DFT results

SnZrBr₆ (C2/m), nanosheet, layer number N = 1 by r²SCAN+D3(BJ) -> ΔH_f -1.42 eV/atom
L12 AuCu₃, Ca_Au, sublattice concentration 1/8 by r²SCAN -> substitution energy 1.08 eV
In₅GaP₄As₂ (P3m1), Hᵢ⁰, 36-atom cell, μ_i = μ_i(pure element) by r²SCAN -> formation energy E_f 1.32 eV
ordered Zr₀.₇₅Ti₀.₂₅TaGe (Amm2) by SOGGA11 -> calculated VBM–CBM gap 0.00 eV
Al₂GeO₅(001) slab (Cmcm), 14.2 Å thin film by HSE -> ionization energy 9.28 eV
LaNiGa3 (I-4m2), (100) surface, 4.2 Å film by GGA-PBEsol -> γ_surf 1.19 J m⁻²
La₂ScPt₃Si₄ (P-4m2), V_La⁰, 30-atom cell, μ_i = μ_i(pure element) by HSE (remark: doubtful: it includes the strain energy of another functional's geometry) -> formation energy E_f 5.40 eV
CaBe2Ge2-type CeNi₂As₂(100) slab, 4.2 Å thin film by GGA-PBEsol -> electron work function 4.16 eV
LiLuTe₂ (P-3m1) by HISS -> calculated largest energy gap near the Fermi level 2.043 eV, calculated HOMO-LUMO energy gap ΔE_HL 2.043 eV
HMnOCl (Cmc21), Fe substituting for Mn, 1 in 8 by HSE -> calculated largest energy gap near the Fermi level 3.718 eV, calculated HOMO-LUMO energy gap ΔE_HL 3.718 eV, cell spin magnetic moment 1 μB, maximum site-projected spin moment 4.442 μB
Zr₆TeSe₅ (P-62m) by r²SCAN -> atomic volume 20.7 Å3/atom
SrMgAu(010) slab (Pnma), 6.7 Å thin film by HSE -> D(E) averaged from about 0.2 eV below to about 0.2 eV above E_F 0.479 states/eV per atom